First-principles data

We ran SG4 on C replacing B in TaMo2B2 (No. 127) (1 in 12) and found that its ΔE_sub is 2.1 eV.
When Ge replacing O (next to 2 Mg and 2 Mo) in Mg2Mo3O8 (No. 186) (1 in 16) is calculated with HSEsol (remark: doubtful: the cell's symmetry or starting geometry may have kept it from a lower structure), the N(E) within ~0.4 eV of EF is 0.172 states/eV per atom.
When Sr3PbCu2O4F4 (Amm2) is calculated with r2SCAN meta-GGA, the N(E) within ~0.4 eV of EF is 0.122 states/eV per atom and the ΔH_mix relative to Sr2CuO2F2 (I4/mmm) and Pb2CuO2F2 (I4/mmm) is -5.435 meV/atom.
We ran DFT (PBEsol) on ZrMnPt2(100) surface (No. 119) (3.9 Å film) and found that its magnetization M is 1.1 μB per atom.
We ran DFT (PBEsol) on Rb2InBr5 (No. 123) (remark: doubtful) and found that its hole effective mass (harmonic mean over directions) is 1.067 m0.
We ran HSE06 hybrid DFT on Mn replacing Ta (site 2 of 2) in SrTa4O11 (No. 182) (1 in 8) and found that its ΔE_sub is 8.0 eV.
We ran DFT (PBEsol) on M-type TbTaO4(010) surface (10.9 Å film) and found that its nearest-neighbor distance averaged over all atoms is 1.936 Å, its vertical distance between the film's topmost and bottommost nuclei is 10.16 Å and its separation of the closest pair of atoms is 1.841 Å.
When V2CuNi (No. 12) is calculated with r2SCAN meta-GGA, the E_f is 0.0 eV atom⁻¹.
We ran r²SCAN+D3(BJ) on Mg2TeCl2 (No. 12) and found that its unit-cell parameter a is 6.773 Å, its cell parameter along the b axis is 3.912 Å, its c-axis lattice parameter is 8.992 Å, its density ρ is 3.445 g/cm³, its nearest-neighbor distance averaged over all atoms is 2.637 Å and its average distance from Te to its 6 nearest neighbors is 2.882 Å.
We ran MACE-MPA-0+D3(BJ) (machine-learned potential) on ordered MgGe0.5Si0.5As2 (No. 82) and found that its G_VRH is 21.45 GPa, its E_Hill is 58.05 GPa, its elastic stiffness coefficient c11 is 100.5 GPa, its elastic stiffness coefficient c12 is 64.73 GPa, its elastic stiffness coefficient c13 is 58.54 GPa and its elastic stiffness coefficient c33 is 62.48 GPa.
When a neutral Ru antisite on the W site (site 1 of 3) in ordered W0.75Mo0.25Ru3 (No. 25) (32-atom cell, from the pure elements) is calculated with r2SCAN meta-GGA, the formation energy E_f is 0.0 eV.
We ran r2SCAN meta-GGA on O replacing N in HfN (No. 194) (1 in 24) and found that its N(E) within ~0.4 eV of EF is 0.241 states/eV per atom.
We ran r²SCAN+D3(BJ) on CaCu4Zn4(101) surface (No. 87) (11.4 Å film) and found that its electron work function is 4.2 eV.
When Ra2AsI (R-3m) is calculated with r²SCAN+D3(BJ)-ATM, the theoretical lowest direct bandgap is 1.530 eV.
We ran DFT (PBEsol) on the (001) surface of ScTi3 (Pmmn) (10.4 Å film) and found that its surface energy γ is 1.7 J/m².
When Sr2Zn3Ga4Si (No. 115) is calculated with optPBE-vdW, the N(E) within ~0.4 eV of EF is 0.325 states/eV per atom.
We ran HSE06 hybrid DFT on AgVF6(100) surface (No. 12) (3.9 Å film) (remark: doubtful: it includes the strain energy of another functional's geometry) and found that its surface energy γ is 0.1 J/m².
When Rb2CaSn2Se4(010) surface (No. 12) (8.3 Å film) is calculated with HSE06 hybrid DFT, the CBM depth below vacuum is 2.8 eV.
We ran HLE17 on the (001) surface of InCrO3 (Pnma) (10.3 Å film) (remark: not the ground state) and found that its largest atomic spin magnetic moment is 3.017 Bohr magnetons.
When La2InGaO6 (P21/c) is calculated with B3PW91, the theoretical electronic band gap is 5.2 eV.
We ran DFT (PBEsol) on CsRbNbCl4Br2 (No. 119) and found that its mean atomic volume is 30 Å3/atom.
We ran r²SCAN+SOC on Ge replacing Si in Y2Pd5Si2 (No. 123) (1 in 8) (remark: doubtful: it includes the strain energy of another functional's geometry) and found that its ΔE_sub is 0.4 eV.
We ran DFT (PBEsol) on the (001) surface of Na2AgCl3 (Immm) (11.7 Å film) and found that its surface energy γ is 0.3 J/m².
We ran HISS on the (010) surface of RbI3 (Pnma) (13.1 Å film) (remark: doubtful: it includes the strain energy of another functional's geometry) and found that its surface energy γ is 0.0 J/m².
We ran r2SCAN meta-GGA on the neutral Al vacancy (next to 5 Al, 4 Cu and 2 Ru) in RuCu4Al5 (No. 8) (30-atom cell, from the pure elements) and found that its formation energy E_f is 2.4 eV.
When a neutral Se vacancy (next to 2 Sn and 1 Ti) in a sheet of TiSnS3Se (36-atom cell) is calculated with r2SCAN meta-GGA (remark: doubtful), the CBM depth below vacuum is 5.5 eV.
We ran optB88-vdW on the (010) surface of Ti2TaRu3 (Cmmm) (19.5 Å film) and found that its N(E) within ~0.2 eV of EF is 0.595 states/eV per atom.
We ran LDA+SOC on Al substituting for Sn in NbMoSn4 (I4/mcm) (12.5% Al) and found that its N(E) within ~0.4 eV of EF is 0.623 states/eV per atom.
We ran HSE06 hybrid DFT on SrPb2Te3(10-10) surface (No. 164) (11.9 Å film) and found that its valence band maximum below the vacuum level is 5.2 eV.
We ran HSE06 hybrid DFT on HfTi2Si2(101) surface (No. 127) (10.5 Å film) and found that its theoretical electronic band gap is 0.0 eV.
We ran rev-vdW-DF2 on a nanosheet of NbWMoSe6 (No. 8) (1 layer) and found that its electron work function is 5.5 eV.
When Cu12AlAg3 (No. 71) is calculated with PET-OMAD-S (machine-learned potential), the bulk elastic modulus is 141 GPa.